First-principles data

(110)-oriented orthorhombic MgV3O7 surface (#62), terminated by O over V and 2 O | r2SCAN+U | surface formation energy: 1.0 J m⁻²